orthorhombic beryllium oxide (space group Pbam, orthorhombic), temperature: 300, bands: hse06, carriers: holes, doping: 19 by strained cells' stresses (r2SCAN) → longitudinal elastic modulus (AMSET input) 424 GPa